First-principles data

HSE06 with spin-orbit coupling gives Li7GaNb8O16 in P-3m1 a narrowing of HSE06's band gap by spin-orbit coupling of 0.06 eV.
HSE06 with spin-orbit coupling gives NiAs-type BeTe in P63/mmc a narrowing of HSE06's band gap by spin-orbit coupling of 0.00 eV.
HSE06 with spin-orbit coupling predicts that Pd3Bi2S2 in I213 has a narrowing of HSE06's band gap by spin-orbit coupling of 0.00 eV.
HSE06 with spin-orbit coupling predicts that BaSnSb2 in I4/mcm has a narrowing of HSE06's band gap by spin-orbit coupling of 0.00 eV.
HSE06 with spin-orbit coupling predicts that Bi2Nb3S6 in P63/mcm has a narrowing of HSE06's band gap by spin-orbit coupling of 0.00 eV.
HSE06 with spin-orbit coupling gives LuBiO2 in R-3m a narrowing of HSE06's band gap by spin-orbit coupling of 0.00 eV.
HSE06 with spin-orbit coupling predicts that MgPtTe in F-43m has a narrowing of HSE06's band gap by spin-orbit coupling of 0.00 eV.